First-principles data

compound  space group  theory  mean bond length between the Cu site and its 11 nearest neighbours [Å]
CuGe2  C2/m  PBEsol  2.793